Simulation summary

Rh (111), bare, reaction [C5H14NSi]* + HfCl4 → Cl* + [C5H14NSi]HfCl3* at a full inhibitor layer of (dimethylamino)trimethylsilane (bound by SiMe3(NMe2) → SiC5H14N* + ½ H2; 2.0 per nm²), 0.99 nm² cell by optB88-vdW//r2SCAN+rVV10 (remark: not checked against measurements; its electronic state is in doubt; r2SCAN+rVV10's magnetism here may be an artefact) -> ΔETS (vs. separated reactants) 0.28 eV, activation barrier from the adsorbed state 1.14 eV, reaction energy before product desorption, relative to the separated reactants 0.01 eV
Ru (0001), bare, reaction Hf(NMe2)4 → Hf(NMe2)3* + NMe2* (Hf(NMe2)4 = tetrakis(dimethylamido)hafnium) at a full inhibitor layer of CF3C2H4SH (bound by CF3C2H4SH → C3H4SF3* + ½ H2; 5.7 per nm²), less one molecule per cell,, 1.57 nm² cell by rev-vdW-DF2//r2SCAN+rVV10 (remark: not checked against measurements; a surface atom is drawn up, over an unknown barrier; from a constrained structure, not a true saddle; the reference layer relaxed to a lower form) -> ΔETS (vs. separated reactants) 6.35 eV, activation barrier from the adsorbed state 6.77 eV, change in transition-state energy on inhibition, inhibited minus uninhibited, most favourable site on each surface 8.90 eV
amorphous SiO2 with 4.1 OH/nm², reaction [C6H6O3P]* + Ru(tmm)(CO)3 → [C6H6O3P]Ru(tmm)(CO)2* + CO (Ru(tmm)(CO)3 = tricarbonyl(trimethylenemethane)ruthenium) at a full inhibitor layer of phenylphosphonic acid (bound by PhPO3H2 + OH* → PC6H6O3* + H2O; 3.4 per nm²), 1.45 nm² cell by r2SCAN+rVV10 (remark: not checked against measurements; an unconfirmed saddle; one patch of a glass that a learned potential made; the slab has a lower form) -> ΔETS (vs. separated reactants) 1.30 eV, activation barrier from the adsorbed state 1.89 eV
W (110), bare, reaction C4H9S* + H2 → BuSH + H* at a full inhibitor layer of butanethiol (bound by BuSH → C4H9S* + ½ H2; 6.1 per nm²), 1.48 nm² cell by r2SCAN+rVV10 (remark: this method missed its lab check on layers' densities and losses; a higher saddle may lie on the way; a lower path may exist) -> ΔETS (vs. separated reactants) 0.80 eV, highest barrier measured from an on-path minimum 1.89 eV
rutile SnO2(110) terminated by 4.7 terminal and 4.7 bridging OH groups per nm², reaction O-[C3H9Si]* + MoO2Cl2 → O-MoOCl2(O[C3H9Si])* at a full inhibitor layer of (dimethylamino)trimethylsilane (bound by SiMe3(NMe2) + H* → SiC3H9* + C2H7N; 2.3 per nm²), less one molecule per cell,, 1.29 nm² cell by rev-vdW-DF2//r2SCAN+rVV10 (remark: not checked against measurements; a structure isn't fully relaxed; from a constrained structure, not a true saddle; sensitive to the slab's thickness) -> ΔETS (vs. separated reactants) 1.13 eV, activation barrier from the adsorbed state 1.71 eV
bare Mo(110), reaction Mo(CO)6 → Mo(CO)5* + CO* at a full inhibitor layer of octylphosphonic acid (bound by OctPO3H2 → PC8H18O3* + ½ H2; 5.9 per nm²), less one molecule per cell,, 1.54 nm² cell by r2SCAN+rVV10 (remark: not checked against measurements; other bonds change too; the inhibitors move aside, over an unknown barrier; the reference layer relaxed to a lower form; the top may be a constrained point on the way into the layer) -> ΔETS (vs. separated reactants) 3.30 eV, change in transition-state energy on inhibition, inhibited minus uninhibited, most favourable site on each surface 8.61 eV
amorphous Al2O3 with 7.2 OH/nm², reaction butanal → butanal* (bound by its C and its O, with one of the surface's OH pulled off it and onto the C in the product's settled form), 1.11 nm² cell by rev-vdW-DF2//r2SCAN+rVV10 (remark: r2SCAN+rVV10 missed its lab check on barriers; one patch of a glass that a learned potential made; the slab has a lower form) -> ΔETS (vs. separated reactants) 0.34 eV
amorphous HfO2 with 6.7 OH per nm², reaction [C6H6N]* + HfCpCl3 → Cl* + [C6H6N]Hf(C5H5)Cl2 (HfCpCl3 = trichloro(cyclopentadienyl)hafnium) at a full inhibitor layer of aniline (bound by aniline + OH* → C6H6N* + H2O; 4.2 per nm²), less one molecule per cell,, 1.19 nm² cell by optB88-vdW//r2SCAN+rVV10 (remark: not checked against measurements; from a constrained structure, not a true saddle; one patch of a glass that a learned potential made) -> ΔETS (vs. separated reactants) -0.02 eV, activation barrier from the adsorbed state 0.94 eV
TiN(100) (clean surface), reaction [C6H6N]* + CCTBA → [C6H6N]Co2(CO)5(C6H10)* + CO (CCTBA = dicobalt hexacarbonyl tert-butylacetylene) at a full inhibitor layer of aniline (bound by aniline → C6H6N* + ½ H2; 4.5 per nm²), 1.78 nm² cell by r2SCAN+rVV10 (remark: not checked against measurements; from a constrained structure, not a true saddle) -> ΔETS (vs. separated reactants) 5.20 eV, activation barrier from the adsorbed state 5.82 eV
Cu (111), bare, reaction [C4H9S]* + AlHMe2 → Me* + [C4H9S]AlHMe (AlHMe2 = hydridodimethylaluminium) at a full inhibitor layer of butanethiol (bound by BuSH → C4H9S* + ½ H2; 6.1 per nm²), 1.48 nm² cell by optB88-vdW//r2SCAN+rVV10 (remark: not checked against measurements; from a constrained structure, not a true saddle; the top may be a constrained point on the way into the layer) -> ΔETS (vs. separated reactants) 1.78 eV, activation barrier from the adsorbed state 2.21 eV
hydroxylated hexagonal La2O3(0001) (10.0 OH/nm²), reaction [C4H9S]* + MoO2Cl2 → Cl* + [C4H9S]MoO2Cl at a full inhibitor layer of butanethiol (bound by BuSH + OH* → C4H9S* + H2O; 5.8 per nm²), less one molecule per cell,, 1.20 nm² cell by r2SCAN+rVV10 (remark: not checked against measurements; from a constrained structure, not a true saddle; other bonds change too; the products lie above the transition state; the slab has a lower form; the surface has many forms, and lower ones may exist) -> ΔETS (vs. separated reactants) -0.51 eV
OH-covered wurtzite CoO(0001) (5.7 bridging OH/nm²) as a model for the native oxide on Co, reaction Ru(EtCp)2 → C14H17Ru* + H* (by C-H scission, and then H2O leaves to the gas; Ru(EtCp)2 = bis(ethylcyclopentadienyl)ruthenium) at a full inhibitor layer of 3-hexyne (bound by hexyne + H* → C6H11*; 2.8 per nm²), 1.40 nm² cell by HSE06-D3(BJ)//r2SCAN+rVV10 (remark: not checked against measurements; from a constrained structure, not a true saddle; the highest top is that of the by-product's leaving; the true top may be higher) -> ΔETS (vs. separated reactants) 2.32 eV, activation barrier from the adsorbed state 2.97 eV, energy of an earlier top, at which the bonds change (relative to the separated reactants) 2.03 eV
amorphous Si3N4 with 4.3 NH2 and 4.3 NH per nm², carrying the product of CoCp(CO)2 → Co(C5H5)(CO)* + CO, reaction Co(C5H5)(CO)* + H2 → CoH(CO)* + CpH, 1.16 nm² cell by optB88-vdW//r2SCAN+rVV10 (remark: not checked against measurements; a spin crossing wasn't calculated; its edge-sharing tetrahedra may be unusually reactive; one patch of a glass that a learned potential made; the precursor's own reaction is doubtful; the reference surface relaxed to a lower form; the slab has a lower form) -> ΔETS (vs. separated reactants) 1.58 eV
amorphous MoO3 with 4.1 OH per nm² (a model of molybdenum's native oxide), carrying the product of Ru(PhEt)(Et-chd) → Ru(PhEt)* + Et-chd, reaction Ru(PhEt)* + H2 → RuH(PhEt)* + H* (with that H on an atom that held the fragment), 1.46 nm² cell by r2SCAN+rVV10 (remark: not checked against measurements; a lower path may exist; from a constrained structure, not a true saddle; one patch of a glass that a learned potential made; the precursor's own reaction is doubtful) -> ΔETS (vs. separated reactants) 0.77 eV